OH-terminated amorphous SiO2 (4.1 OH nm⁻²), reaction Mo(CO)6 → Mo(CO)5* + CO at a full inhibitor layer of bis(dimethylamino)dimethylsilane (bound by SiMe2(NMe2)2 + H* → SiC4H12N* + C2H7N; 2.1 per nm²), surface cell area 1.45 nm² by rev-vdW-DF2//r2SCAN+rVV10 (remark: not checked against measurements; one patch of a glass that a learned potential made; the slab has a lower form) -> transition-state energy (relative to the separated reactants) 1.15 eV, activation barrier (from the adsorbed state) 1.61 eV, shift of the transition-state energy by the inhibitor (inhibited less uninhibited surface, each at its best site) 0.63 eV, reaction energy (from the separated reactants to the adsorbed products) 0.98 eV, reaction energy (from the separated reactants to the separated products) 1.08 eV
Ru(CH3NC(CH3)NCH2) adsorbed on Ru/Si-terminated CsCl-type RuSi(110) by RPBE//rev-vdW-DF2 (remark: the same calculation in rev-vdW-DF2 missed its lab check) -> formation energy (against Ru(s), CH4(g), NH3(g) and H2(g)) 6.97 eV
clean ruthenium (0001) versus OH-terminated amorphous SiO2 (4.1 OH/nm²), initial uptake of RuO4 after the inhibitor aniline (100 Pa; a layer with a one-molecule gap in each cell wherever it stays), partial pressure of the precursor: 10 Pa by transition-state theory on r2SCAN+rVV10 (no better than guessing on published processes) (remark: this method missed its lab check on sticking probabilities; first steps on ideal surfaces, not a film's selectivity; one patch of a glass that a learned potential made; the limits are for a further step that takes 1 s or no time; the slab has a lower form; this approach missed its lab check on selectivity; uptake on Ru(0001) may be too high) -> lower limit of log10 of the uptake rate on Ru(0001) over that on SiO2 (150 °C) 11.3, lower limit of log10 of the uptake rate on Ru(0001) over that on SiO2 (250 °C) 10.0, lower limit of log10 of the uptake rate on Ru(0001) over that on SiO2 (350 °C) 9.1, upper limit of log10 of the uptake rate on Ru(0001) over that on SiO2 (150 °C) 23.4, upper limit of log10 of the uptake rate on Ru(0001) over that on SiO2 (250 °C) 22.0, upper limit of log10 of the uptake rate on Ru(0001) over that on SiO2 (350 °C) 21.1
amorphous mixed oxide of indium, gallium and zinc in the atomic proportions 4:2:3, O atom (bonded to 1 In, 1 Ga and 2 Zn; 3.14 Å from the defect) at an O vacancy (charge 0; the missing O was bonded to 2 In and 2 Ga; nearest metals Ga at 1.5 Å, Ga at 1.9 Å, In at 2.4 Å, In at 2.5 Å and Zn at 3.5 Å) by HSE06 on r2SCAN geometries (remark: such values missed their lab check; a learned potential made the glass; it may ionize in a larger cell) -> quadrupole coupling C_Q of ¹⁷O 4.11 MHz
hydrogen in-diffusion at Ir(100), 1.7 hydrogen atoms nm⁻², shallow (≤ 2.15 Å) to deeper (2.15–4.3 Å) subsurface site, each the most stable in its range, no quantum tunneling by rev-vdW-DF2 + harmonic transition-state theory (remark: the real surface reconstructs, unlike this one) -> log10 of the rate constant in s⁻¹ (200 °C) 8.9, log10 of the rate constant in s⁻¹ (300 °C) 9.6, log10 of the rate constant in s⁻¹ (400 °C) 10.0
anion-substituted rock-salt Al0.67Sc0.33N with O on 12.5% of the anion sublattice and compensating vacancies on 4.17% of the cation sublattice, 0 GPa, Al30Sc16N42O6 quasirandom supercell, single configuration by DFT (PBEsol) (remark: not checked against measurements) -> lattice constant a 4.209 Å
amorphous mixed oxide of indium, gallium and zinc in the atomic proportions 1:1:4, H atom (neighbours Ga at 1.59 Å (which has 3 O), In at 2.21 Å (5 O); nearest O at 2.54 and 2.57 Å) at interstitial H (charge -1; as H on metal; nearest metals Ga at 1.6 Å, In at 2.2 Å, Zn at 2.5 Å, In at 3.4 Å and Ga at 3.5 Å) by HSE06 on r2SCAN geometries (remark: such values missed their lab check, which had only other elements; a learned potential made the glass; usually not the lowest form at this charge; includes a lasting rearrangement of the glass) -> quadrupole coupling C_Q of ²H 0.079 MHz, field-gradient asymmetry η 0.07
amorphous-state AlF3, reaction Al* + 3 F* + 3 Hacac(g) → Al vacancy + Al(acac)3(g) + 3 HF(g) at a top Al atom (originally bonded to 5 F), 1.39 nm² supercell by ωB97M-V//r2SCAN+rVV10 (remark: r2SCAN+rVV10 missed its lab check on which materials etch; one site of one small amorphous model) -> overall reaction energy per atom removed 2.86 eV
porous carbon-doped oxide (SiCOH) with a methyl-to-silicon ratio of 2:3 (Si27C18O45H54 supercell), reaction Si-O + H2 → Si-H + H-O of one molecule with one Si-O bond, at a typical Si–O–Si linkage of 143°, breaking bond 1.61 Å, target Si bonded to 4 O, leaving O to 2 Si by rev-vdW-DF2 on r2SCAN+rVV10 geometries (remark: barely checked against measurements; the glass is a bond-switching model; probably about 0.2 eV too low, to judge by coupled cluster on molecules) -> transition-state energy (relative to the free gas and the empty glass) 2.61 eV, activation barrier (from the molecule's lowest state beside the bond) 2.69 eV
In-substituted wurtzite AlN (8.33% of all cation sites) with neighboring c-plane cation layers filled one by one, no external stress, supercell composition Al44In4N48 by r2SCAN+rVV10 (remark: the same calculation in HSE06 missed its lab check) -> calculated band gap (counting any defect levels) 3.72 eV
ordered In0.125Al0.875N (Cm, no. 8), In-site Y, alloy with an ordered atomic arrangement by DD-RSH-CAM (remark: a charge may not be stable) -> highest stable charge 2 e
gas-phase ion-pair formation e⁻ + Ti(NH2)2(NMe2) → Ti(NH2)(NMe2)⁺ + NH2⁻ + e⁻ by B2GP-PLYP-D3(BJ)//ωB97X-D3(BJ) (remark: not checked against measurements) -> thermochemical threshold energy at 0 K 9.43 eV
HF adsorbed at the bare (100) face of cubic TaN, distorted, coverage 0.65 per nm², reacted: split into F (on Ta) and H (on Ta), 1 F-H bond opened by RPBE (remark: the same calculation in r2SCAN+rVV10 missed its lab check; the thin slab distorts; the surface is metastable, as it has a lower form) -> reactive adsorption energy from the gas (negative if exothermic) -2.22 eV
amorphous mixed oxide of indium, gallium and zinc in the atomic proportions 2:1:1, In atom (bonded to 6 O at 2.10 to 2.65 Å), pristine, quenched model 6 by r2SCAN meta-GGA (remark: such values missed their lab check, which had only other elements; a learned potential made the glass) -> quadrupole coupling C_Q of ¹¹⁵In 256 MHz, field-gradient asymmetry η 0.29
AlN, W at an interstitial site, charge state q = 0 by r2SCAN meta-GGA -> distance from W to Al (the 4th to 6th nearest Al) 2.42 Å, stretching force constant between W and Al (the 4th to 6th nearest Al) 9.4 eV/Å²
phenol adsorbed on bare Mo(110), molecularly adsorbed at 0.89 per nm² by rev-vdW-DF2 -> shortest bond from adsorbate C to surface Mo 2.21 Å
amorphous InGaZnO4 (cooled at 3 K/ps), In atom (bonded to 6 O at 2.09 to 2.31 Å), defect-free, quenched sample 2 by r2SCAN meta-GGA (remark: such values missed their lab check, which had only other elements; a learned potential made the glass) -> quadrupole coupling C_Q of ¹¹⁵In -183 MHz, field-gradient asymmetry η 0.58
gas-phase dissociative electron attachment e⁻ + BMe(NEt2) → BMe + NEt2⁻ by CCSD(T)//ωB97X-D3(BJ) (remark: not checked against measurements) -> thermochemical threshold energy at 0 K 3.29 eV
reaction SiH3CH3(a) → SiH2CH3(a) + H(a) on δ-Ni2Si(100), Ni termination, b < a < c axis convention by harmonic transition-state theory on optB88-vdW//rev-vdW-DF2 (remark: the same calculation in rev-vdW-DF2 missed its lab check on barriers; it probably has a faster way to split) -> log10 of the forward rate constant in s⁻¹ (200 °C) 11.3, log10 of the forward rate constant in s⁻¹ (300 °C) 11.6, log10 of the forward rate constant in s⁻¹ (400 °C) 11.9, log10 of the backward rate constant in s⁻¹ (300 °C, per site at unit coverages) 8.6, log10 of the reaction probability per collision from the gas (300 °C) 0.0
near-interface oxygen vacancy in a-HfO2/a-InGaZn4O7, 0.9 Å into the amorphous InGaZn4O7 from interface 2, total charge 0, reaction: the O vacancy + H2 → 2 H on its cations by r2SCAN meta-GGA (remark: one path at one site in one model; more than one step, with one saddle converged; not checked against measurements) -> energy of the transition state relative to the neutral site alone and H2 in the gas 1.03 eV
TS1 (aqueous Si–Sn cleavage by OH⁻, Si(OH)3-SnH3 cluster model of SiGeSn), 3 further explicit waters, etchant at 1 mol/L, associative path; at this point: Si-O forms and H transfer by ωB97M-V/SMD//B3LYP-D4 -> Si-Sn Wiberg bond order (bond to the leaving group) 0.87, intrinsic atomic orbital charge on the central Si 1.48 e, intrinsic atomic orbital charge on the leaving Sn 0.40 e, Si-O Wiberg bond order (forming bond) 0.18
antipolar orthorhombic (Pbca) ZrO2 with Ge on 12.5% of the cation sites, with the dopants filling adjacent cation planes in turn, normal to the polar phase's a axis, stress-free, Zr28Ge4O64 cell by DFT-LDA (remark: not checked against measurements) -> shortest edge of the pseudocubic cell 4.981 Å, middle edge of the pseudocubic cell 5.016 Å, longest edge of the pseudocubic cell 5.153 Å
ferroelectric Pca2_1 Hf0.5Zr0.5O2(001) film sandwiched between Ti-terminated TiN(111) electrodes under short-circuit conditions, thickness 8 cation planes, ordered alloy, NaCl-type TiN strained to the film, abrupt single-domain model, cubic fluorite as the polarization reference, top interface with 1/2 additional N per outermost cation, polarization down (away from the top) by TASK on r2SCAN+rVV10 geometries (remark: not checked against measurements; the film became distorted at an interface; the reference film became distorted at an interface) -> shift of the top interface's electron barrier from the stoichiometric interface's 0.28 eV
Sr/Ge co-substituted wurtzite AlN with cation-site fractions of 8.33% Sr and 8.33% Ge, 0 GPa, Al40Sr4Ge4N48 quasirandom supercell, single configuration by r2SCAN+rVV10 -> mean Born effective charge of Al (perpendicular to c) 2.56 e, mean Born effective charge of Al (along c) 2.70 e, mean Born effective charge of Sr (perpendicular to c) 2.30 e, mean Born effective charge of Sr (along c) 2.35 e, mean Born effective charge of Ge (perpendicular to c) 3.05 e, mean Born effective charge of Ge (along c) 3.37 e